| Compound | Symmetry | System | Functional | Calculated band gap [eV] |
|---|---|---|---|---|
| SnSiO4 | Cmmm | (010) surface, 6.4 Å film | PBE | 1.64 |
| Mg2PCl | P3m1 | (11-20) surface, 7.9 Å slab | HSE06@PBE | 2.29 |